Task: estimate the r²SCAN result for tetragonal Y₄Mg₃Pd (P4/mmm).
Answer: logarithmic volume derivative of the magnetic moment 1.22 and bulk modulus under hydrostatic loading 50.3 GPa